Simulation summary

1. reaction Ti(HN(CH3)2)(N(CH3)2)N* → Ti(N(CH3)2)N* + HN(CH3)2* on N/Ti-terminated TiN(100): r2SCAN+rVV10//rev-vdW-DF2 (remark: this method puts whole depositions too far uphill) ΔE_rxn (species adsorbed separately) 0.47 eV
2. Q³ α-cristobalite SiO₂(101) surface (4.9 SiOH nm⁻²), band of the O-H stretch of weakly hydrogen-bonded OH bonded to Si (4 modes per cell) at the reacting site before the step O-H* + MoOCl4 → O-MoOCl3* + HCl, lateral cell size 1.6 nm²: PBEsol average length of the bonds undergoing the stretching vibration 0.985 angstrom
3. Si, carbon-tin pair (Cᵢ–Sn_Si), charge +1, spin 1/2, about Cs symmetry, nucleus: Si with 1 C at 1.78 Å and 3 Si at 2.31 to 2.65 Å, 1.78 Å from the atom with the most spin: r2SCAN on HSE06 geometries (remark: sensitive to the k-mesh) spin density integrated over the atom's Voronoi cell 0.005 electrons
4. clean surface of InGaZnO₄ in the amorphous phase, surface Ga atom (bonded to 4 O, and to F of the adsorbate; 0.9 Å below the adsorbate-free surface's top heavy atom) beside reacted XeF2 (split into Xe (on Zn) and 2 × F (on Ga)), surface coverage 0.86 nm⁻²: PBEsol ΔSCF on r2SCAN+rVV10 geometries (remark: its lab check passed, but had no case like this; one small patch, and a learned potential made the glass; other products may be lower) ΔBE(Ga 2p3/2) vs. the substrate peak 0.74 eV
5. SrTiO₃ (perovskite), (111) film at +3% biaxial strain, space group Cc, pseudocubic axes a ≤ b ≤ c, single domain at 0 K and fixed strain: r2SCAN+rVV10 with PBEsol's Born charges and ε∞ (remark: this method missed its lab check; the cell is polar, so this may be a frozen ferroelectric's response; omits the quantum motion that keeps real SrTiO3 non-polar) smallest principal value of the zero-frequency dielectric tensor 48.6, second-largest principal static dielectric constant 64.1, max. principal static k-value 157
6. perovskite-phase SrTiO₃ with 2 scandium substituted for titanium and 1 oxygen vacancy for every 4 formula units, lowest-energy config. found, stress = 0, SG Cm, pseudocubic a ≤ b ≤ c: PBEsol (remark: the same calculation in r2SCAN+rVV10 missed its lab check; omits the quantum motion that keeps real SrTiO3 non-polar) ω_soft (E ∥ a) 148 cm-1, soft-mode frequency along the b axis 283 cm-1, frequency of the soft mode polarized along c 112 cm-1, soft-mode fraction of the ionic dielectric constant along a 0.13, Δε_soft/ε_ion along b 0.44, c-axis soft-mode contribution normalized to the c-axis ionic dielectric constant 0.27
7. gaseous SbO2F⁺, doublet, cation of: fluorodioxoantimony: ωB97X-D3(BJ) smallest antimony–oxygen internuclear separation (central atom to ligand) 1.763 angstrom, largest Sb–O separation between centre and ligand 1.913 angstrom, interatomic distance d(Sb-F) 1.832 angstrom, smallest ∠(F–Sb–O) 98 deg, largest angle subtended at Sb by F and O 127 deg, O–Sb–O valence angle 136 deg
8. amorphous gallium zinc oxide with an atomic Ga:Zn ratio of 2:1, Ga atom (bonded to 4 O at 1.83 to 1.92 Å) (the higher in coupling of 2 such), melt-quench model no. 1, without defects: LAK on r2SCAN geometries (remark: such values missed their lab check; a learned potential made the glass; the sign means little, as η is near 1) ⁷¹Ga NMR quadrupolar coupling parameter C_Q 15.7 MHz
9. the gas-phase reaction Si(NHiPr)(OMe)3 → Si(NH2)(OMe)3 + propene: r2SCAN-D4//PBE0-D3(BJ) (remark: not checked against measurements) HTS − H_reactants at 298 K, single step 288.9 kJ/mol
10. amorphous In-Ga-Zn oxide (In:Ga:Zn = 1:1:2), O atom (bonded to 1 In, 2 Ga and 1 Zn; 2.87 Å from the defect) at interstitial H (charge -1; as a hydroxyl; nearest metals Ga at 2.5 Å, In at 2.7 Å, Ga at 2.8 Å, In at 3.0 Å and Zn at 3.1 Å): r2SCAN (remark: not checked against measurements; a learned potential made the glass; the structure isn't a minimum in HSE06; metals trap two of the electrons, and in HSE06 such forms are almost never as stable as charge +1; includes a lasting rearrangement of the glass; without the cell's charged background, about 0.2 eV higher per unit of positive charge; with the core hole its sign may differ) initial-state O 1s core-level shift (CLS) from the mean O binding energy in the defect-free film 0.81 eV, O 1s binding energy shift in the initial-state approximation, relative to the same atom without the defect 0.21 eV
11. Sc-substituted polar orthorhombic ZrO₂ with Sc on 6.25% of cation sites and 1.56% of the O sites vacant to compensate it, epitaxially strained to the (001) plane of the polar phase at +2% biaxial strain, in its own lowest-energy orientation, single Zr₃₀Sc₂O₆₃ SQS: r2SCAN (remark: not checked against measurements) film energy relative to the polar orthorhombic phase (Pca2_1) film -13.6 meV per formula unit
12. bare Ru(0001) versus hydroxylated monoclinic ZrO2(-111), with 4.5 bridging OH per nm², initial uptake of bis(ethylcyclopentadienyl)ruthenium after the inhibitor acetylacetone (enol) (100 Pa; a full layer wherever it stays), precursor at 10 Pa: transition-state theory on optB88-vdW//r2SCAN+rVV10 (no better than guessing on published processes) (remark: r2SCAN+rVV10 missed its lab check on sticking probabilities; first steps on ideal surfaces, not a film's selectivity; this approach missed its lab check on selectivity; uptake on Ru(0001) is rough; uptake on ZrO2 may be too low) log10 of the relative uptake rate on Ru(0001) versus ZrO₂ at 150 °C 57.7, log10 of the relative uptake rate on Ru(0001) versus ZrO₂ at 250 °C 46.7, log10 of the relative uptake rate on Ru(0001) versus ZrO₂ at 350 °C 39.3
13. the reaction SiH2Cl2* → SiH2Cl* + Cl* on Mo(321): r2SCAN+rVV10//rev-vdW-DF2 (remark: not checked against measurements) ΔE_rxn (species adsorbed separately) -3.81 eV
14. 4H-SiC, substitutional nickel on the silicon site, 4H polytype, charge 0, spin 1, on the hexagonal site of Si, about Cs symmetry, nucleus: Si with 4 C at 1.88 to 1.89 Å, 3.1 Å from the atom with the most spin, mean of 2 alike: PBEsol on HSE06 geometries spin density integrated over the atom's Voronoi cell 0.016 electrons
15. Si₂N₂O (Cmc2₁), silicon vacancy defect, spin magnetic moments of 1 and 0 μB in charge states -1 and -2, respectively, metastable in charge state -1: DD-r2SCAN (remark: one charge is never the lowest (negative U)) total mass-weighted distortion ΔQ (-1/-2) 1.41 amu^½ Å, maximum displacement of any atom between the q = -1 and q = -2 geometries 0.13 angstrom
16. fcc Ir(111) under a graphene monolayer, 102 Å² surface cell: PBEsol+SOC + Boltzmann transport (remark: the same calculation in r2SCAN missed its lab check) non-specularity 1 − p of electron scattering (0 if specular) 0.500, resistivity increase due to surface scattering times film thickness, per surface, for thick films 3.12 μΩ cm nm
17. amorphous-phase La₂Si₂O₇, reaction La-O + H2O → La-OH + H-O of one molecule with one La-O bond, at one 2.43 Å bond picked as typical, with the attacked La bonded to 8 O, and the leaving O to 1 Si and 2 La at angles of 108° and 157° to the bond, with the molecule beside it, before it reacts: r2SCAN+rVV10 (remark: a learned potential made the glass; other bonds change too) distance between the attacked La and the leaving O 2.55 angstrom, La(attacked)–O(molecule) distance 2.78 angstrom, distance d(O–H) between the molecule's O and the H being transferred 1.01 angstrom, O···H distance (leaving atom to transferred atom) 3.00 angstrom
18. the gas-phase dissociative ionization e⁻ + MoClI → MoCl⁺ + I + 2 e⁻: r2SCAN-D4//ωB97X-D3(BJ) (remark: not checked against measurements; includes a large, rough spin-orbit shift) reaction threshold energy from thermochemistry at 0 K 10.99 eV
19. dissociation of adsorbed AlHF₂ into AlF₂* and H* on Al-terminated Al₃Ta(110): harmonic transition-state theory on optB88-vdW//rev-vdW-DF2 (remark: the same calculation in rev-vdW-DF2 missed its lab check on barriers) log₁₀ of the forward rate constant kf (s⁻¹) at 200 °C 5.4, log₁₀ of the forward rate constant kf (s⁻¹) at 300 °C 6.9, log₁₀ of the forward rate constant kf (s⁻¹) at 400 °C 8.0, log10 of the reactive sticking coefficient at 300 °C 0.0
20. arsenic-substituted Al₀.₆₇Sc₀.₃₃N in the wurtzite structure at an anion-site concentration of 4.17%, zero stress, one Al₃₂Sc₁₆N₄₆As₂ special quasirandom structure (SQS): r2SCAN (remark: not checked against measurements) unit-cell dimension a 3.292 angstrom, lattice constant c 5.091 angstrom
21. amorphous Al2O3 with 7.2 OH per nm², reaction [C2H5O]* + MoOCl4 → Cl* + [C2H5O]MoOCl3 at a full inhibitor layer of ethanol (bound by EtOH + OH* → C2H5O* + H2O; 5.4 per nm²), less one molecule per cell,, 1.11 nm² cell, gas at 10 Pa: transition-state theory on optB88-vdW//r2SCAN+rVV10 (remark: not checked against measurements; an unconfirmed saddle; in the adsorbed product the ligand only bridges to the surface; one patch of a glass that a learned potential made; the slab has a lower form; with estimated vibrations) log10 of the net turnover frequency in s⁻¹ at 250 °C, neglecting competing reactions 0.2, log10 of the net turnover frequency in s⁻¹ at 400 °C, neglecting competing reactions 1.3, log10 of the net turnover frequency in s⁻¹ at 550 °C, neglecting competing reactions 1.8
22. Ru(EtCp)2 adsorbed on bare Ni(111), coverage 1.20 per nm², intact: vdW-DF2 (remark: partly dissociated, with a bond stretched by over 18%) d_min(Ru_ads-Ni_surf) 2.60 angstrom
23. w-ZnO:Be with Be at 25% of cation sites, zero stress, one Zn₃₆Be₁₂O₄₈ special quasirandom structure (SQS): r2SCAN+rVV10 mean Born effective charge of Zn, ⊥ c 2.03 e, average cc component of the Born effective charge tensor of Zn 2.11 e, mean Born effective charge of Be, ⊥ c 1.94 e, average cc component of the Born effective charge tensor of Be 1.95 e, mean Born effective charge of O, ⊥ c -2.01 e, average cc component of the Born effective charge tensor of O -2.07 e
24. Ga-P bond breaking by OH⁻(aq) in GaP modeled as a Ga(OH)₂(H₂O)-PH₂ cluster, extra explicit H2O: 6, etchant: 1 mol/L, reaction type: hydrolysis: ωB97M-V/C-PCM//B3LYP-D4 (remark: this method missed its lab check; includes the metal's uptake of water; the metal may hold too few waters) ΔG of the reactant complex vs. separated reactants (25 °C) -74.7 kJ/mol, Gibbs energy of the first transition state relative to the separated reactants (Ga-P breaks, 25 °C) 10.4 kJ/mol, Gibbs energy of the intermediate relative to the separated reactants (with the bond broken and no new group other than water on the metal, 25 °C) 8.3 kJ/mol, ΔG(separated reactants → product complex) at 25 °C -73.6 kJ/mol